| compound | symmetry | system | method | remark | Arrhenius activation energy at 300 °C of the net-transport (not tracer) diffusivity of whole formula units (in the basal plane) [eV] | log10 of the net-transport (not tracer) diffusivity of whole formula units in cm²/s at 100 °C (in the basal plane) | log10 of the net-transport (not tracer) diffusivity of whole formula units in cm²/s at 300 °C (in the basal plane) | log10 of the net-transport (not tracer) diffusivity of whole formula units in cm²/s at 400 °C (in the basal plane) |
|---|---|---|---|---|---|---|---|---|
| diplatinum silicide | I4/mmm | Pt-rich by 0.2 at.% | RPBE + transition-state theory with r2SCAN vibrations | the same calculation in r2SCAN missed its lab check on diffusion in compounds; a lower path may exist | 2.51 | -36.4 | -24.4 | -21.1 |